First-principles data

Vac_{O}^× (next to 1 Ti and 1 Zr) in Ba2ZrTiO6 (space group #99) (30-atom cell) was studied in r²SCAN (remark: doubtful: the moment doesn't fit the electron count, so bands are partly filled on this k-mesh), where its net spin moment of the cell equals 1.694 μB and its largest spin moment on one atom equals 0.217 μB. Within r²SCAN, Vac_{In}^× in LiZrNiIn (space group #216) (32-atom cell) is found to have a mean outward shift of the defect site's first shell of neighbours of -0.089 Å and a largest shift of a host atom of 0.210 Å. Within GGA-PBEsol, a (10-11)-oriented surface of Mn2ZnO6 (space group #162) (11.9 Å film) is found to have a mean distance to the nearest neighbour of 1.793 Å, a distance between the film's outermost nuclei of 11.25 Å and a shortest distance between two atoms of 1.617 Å. A (10-10)-oriented surface of Co (space group #191) (11.2 Å film) was studied in GGA-PBEsol, where its density of states within about 0.2 eV of the Fermi level equals 0.876 states/eV per atom, its spin polarisation near the Fermi level equals -64.17 % and its largest spin moment on one atom equals 1.821 μB. The (001) surface of In (space group P4132) (6.0 Å film) was studied in HSE06 (remark: doubtful), where its density of states within about 0.2 eV of the Fermi level equals 0.367 states/eV per atom. Sn_{Al} in FeSi-type PdAl (1 in 16) was studied in OFR2, where its density of states within about 0.4 eV of the Fermi level equals 0.225 states/eV per atom. A (311)-oriented surface of L12 NbRu3 (4.6 Å film) was studied in GGA-PBEsol, where its work function equals 4.47 eV. Within HISS, Al substituting for Ge (site 1 of 5) in Sn5Ge5Si2 (space group P3m1) (1 in 15) (remark: doubtful) is found to have a net spin moment of the cell of 0.500 μB and a largest spin moment on one atom of 0.037 μB. Within r²SCAN+rVV10, Ta_{Zr} in 1T-ZrTe2 (1 in 9) (remark: doubtful: it includes the strain energy of another functional's geometry) is found to have a substitution energy of 2.24 eV. Within GGA-PBEsol, Ca6CoNiMn2O12 (space group #155) (remark: not the ground state) is found to have a formation energy of -2.36 eV per atom. Within GGA-PBEsol, Na3Cu3P2Se7S (space group P1) is found to have a volume of 22.7 Å³ per atom. Within r²SCAN+D3(BJ), Se_{i}^× in MgScSe2 (space group #164) (36-atom cell) is found to have a density of states within about 0.4 eV of the Fermi level of 0.262 states/eV per atom. Within PET-OMat-S (machine-learned potential), TaMoSi (space group Ima2) is found to have a lowest optical phonon at the zone centre (negative if imaginary) of 119.1 cm⁻¹. CrZrCN (space group #160) was studied in LDA (remark: not the ground state), where its density of states within about 0.4 eV of the Fermi level equals 0.619 states/eV per atom, its spin polarisation near the Fermi level equals 47.97 % and its largest spin moment on one atom equals 2.163 μB. Within r²SCAN, Ti_{Ba} in Ba2CuO3 (space group #71) (1 in 10) is found to have a spin polarisation near the Fermi level of -25.65 %. Within HSE06, Cd4AlZn7S12 (space group #8) (close pair) is found to have a calculated widest gap near the Fermi level of 2.301 eV and a calculated gap between filled and empty levels of 0.000 eV.